DFT results

LAK on r²SCAN geometries predicts that an O atom (bonded to 1 In and 2 Ga at 1.86 to 2.28 Å) in amorphous InGaZnO4 of low density (4.75 g/cm³) (defect-free, quenched sample 2) (remark: such values missed their lab check; a learned potential made the glass) has a nuclear quadrupole coupling constant C_Q of ¹⁷O of 5.88 MHz.